{"compound": "HgCdGeO4", "space_group": "Cmcm, #63", "method": "DFT (r2SCAN)", "field gradient Vzz (Hg) [×10²¹ V/m²]": -45.1, "field gradient's asymmetry (Hg)": 0.49, "quadrupole coupling size (Hg) [MHz]": 422, "highest NQR line (Hg) [MHz]": 219}
{"compound": "V2MnFe", "space_group": "P4/mmm, #123", "method": "DFT (r2SCAN)", "remark": "may be wrong, to judge by measurements", "Curie temperature [K]": 2470, "mean field temperature [K]": 3150, "Curie Weiss temperature [K]": -5210, "magnon bandwidth [meV]": 902, "spin wave stiffness [meV Å²]": 8720, "exchange stiffness [pJ/m]": 65}
{"compound": "NiPt4Al", "space_group": "Cmmm", "method": "r2SCAN + spin-orbit coupling", "magnetic anisotropy constant [MJ/m³]": 0.67, "magnetic anisotropy energy [meV per magnetic atom]": 0.36}
{"compound": "Ag2MgGeSe4", "space_group": "I-4", "method": "GW (G0W0 from r2SCAN)", "calculated band gap [eV]": 1.89}
{"compound": "Fe6Pd12Pt", "space_group": "R-3, #148", "method": "r2SCAN + spin-orbit coupling", "magnetic anisotropy constant [MJ/m³]": 1.55, "magnetic anisotropy energy [meV per magnetic atom]": 0.44, "magnetic anisotropy field [T]": 3.8, "magnetic hardness parameter": 1.37, "bound on the energy product [kJ/m³]": 207}
{"compound": "Hf5NbMn6", "space_group": "Immm, #71", "method": "DFT (r2SCAN)", "magnon bandwidth [meV]": 547, "spin wave stiffness [meV Å²]": 830, "exchange stiffness [pJ/m]": 23}
{"compound": "CuMg2GaS4", "space_group": "I-42m", "method": "GW (G0W0 from r2SCAN)", "calculated least direct gap [eV]": 3.21, "calculated band gap with spin-orbit coupling [eV]": 3.20, "calculated least direct gap with spin-orbit coupling [eV]": 3.20}
{"compound": "CaMg5Bi4", "space_group": "P-3m1, #164", "method": "r2SCAN+rVV10 and r2SCAN", "hole polaron mass [m_e]": 0.20}
{"compound": "CsAgCu2Br6", "space_group": "P-1, #2", "method": "r2SCAN+rVV10", "nearest neighbours (Cu–Br) [Å]": 2.36, "nearest neighbours (Ag–Br) [Å]": 2.62, "nearest neighbours (Cs–Br) [Å]": 3.62}
{"compound": "Fe2P-type Pd2Si(10-10)/scheelite-type CaZnF4(101) contact", "method": "r2SCAN+rVV10 with HSE06 band edges", "remark": "this method failed a lab check: a barrier's change between two metals on one substrate", "electron barrier [eV]": 2.70, "hole barrier [eV]": 5.13}
{"compound": "CrGaAl", "space_group": "P42/mmc, #131", "method": "r2SCAN + spin-orbit coupling", "orbital moments (spins along c, Cr) [μB]": -0.007, "orbital moments (spins along a, Cr) [μB]": -0.010}
{"compound": "CaAu", "space_group": "Pnma", "method": "DFT (r2SCAN)", "quadrupole coupling size (Au) [MHz]": 174, "highest NQR line (Au) [MHz]": 92.7}
{"compound": "Li4Ir2GaSi", "space_group": "P-4m2, #115", "system": "193Ir nuclear gamma resonance (NGR) spectrum", "method": "DFT (r2SCAN)", "quadrupole splitting (Ir) [mm/s]": 0.70, "field gradient Vzz (Ir) [×10²¹ V/m²]": 3.97, "field gradient's asymmetry (Ir)": 0.96}
{"compound": "Mn3Pd12Si", "space_group": "P4/mmm, #123", "method": "r2SCAN + spin-orbit coupling", "magnetic anisotropy constant [MJ/m³]": -0.40, "magnetic anisotropy energy [meV per magnetic atom]": -0.20}
{"compound": "CsPu2O6", "space_group": "P-1, #2", "method": "DFT (r2SCAN)", "magnetisation [T]": 0.33}
{"compound": "monoclinic AlNbO4", "system": "Nb vacancy, in the growth that favours it most", "method": "r2SCAN with HSE06 band edges", "formation energy with Fermi level at valence band top (charge +3) [eV]": 3.97, "formation energy with Fermi level at valence band top (charge +2) [eV]": 4.51, "formation energy with Fermi level at valence band top (charge +1) [eV]": 5.86, "formation energy with Fermi level at valence band top (charge 0) [eV]": 7.07, "formation energy with Fermi level at valence band top (charge -1) [eV]": 8.93, "formation energy with Fermi level at valence band top (charge -2) [eV]": 11.99}
{"compound": "Cu3Ta7O19", "space_group": "P63/m, #176", "system": "hole carriers", "method": "r2SCAN + spin-orbit coupling", "remark": "The undoped crystal's own electrons and holes change the coefficient by 10 μV/K or more up to 10¹⁸ per cm³ at 900 K, and the second set's often at heavier doping and lower temperature too. Those values hang on the gap, and on giving electrons and holes the same relaxation time. r2SCAN usually makes a gap too narrow. In the DFT code and without spin-orbit coupling, HSE06 gives these bands a gap of 2.45 eV", "highest power factor over relaxation time (300 K) [×10¹⁰ W/(m K² s)]": 8.5, "highest power factor over relaxation time (600 K) [×10¹⁰ W/(m K² s)]": 13, "highest power factor over relaxation time (900 K) [×10¹⁰ W/(m K² s)]": 15}
{"compound": "Ni2PtCu5", "space_group": "I4/mmm", "method": "r2SCAN + spin-orbit coupling", "orbital moments (spins along c, Ni) [μB]": 0.028}
{"compound": "SrLa2Rh", "space_group": "P63/mmc, #194", "method": "DFT (r2SCAN)", "field gradient's asymmetry (Rh)": 0.00}
{"compound": "BaSrCu2Se2F2", "space_group": "P4mm", "system": "V on Cu's site", "method": "r2SCAN with HSE06 band edges", "unpaired electrons (charge -2)": 4}
{"compound": "Ca2CoRuO6", "space_group": "P-1, #2", "method": "r2SCAN+U", "energy above hull [meV/atom]": 35, "density [g/cm³]": 4.96}
{"compound": "Zr3AuAl3Si2", "space_group": "P-62m, #189", "method": "DFT (r2SCAN)", "field gradient's asymmetry (Zr)": 0.11, "field gradient Vzz (Au) [×10²¹ V/m²]": -2.74, "field gradient's asymmetry (Au)": 0.00}
{"compound": "Ni2Rh3Ir2", "space_group": "P-1, #2", "method": "DFT (r2SCAN)", "quadrupole coupling size (Ir) [MHz]": 60.8, "highest NQR line (Ir) [MHz]": 30.6}
{"compound": "SrPdRuO6", "space_group": "P312", "method": "DFT (r2SCAN)", "spin wave stiffness [meV Å²]": 148, "exchange stiffness [pJ/m]": 0.96}